formula  space group  method  remark  result
ZrTaGa4  P6/mmm  PBEsol  doubtful: the cell is unstable against strain in DFT  elastic tensor component C11 88.78 GPa; elastic tensor component C12 193.3 GPa; elastic tensor component C13 95.69 GPa; elastic tensor component C33 215.8 GPa; elastic tensor component C44 83.57 GPa
Cu2HfS2Se  C2/m  r2SCANh  -  calculated energy band gap 1.41 eV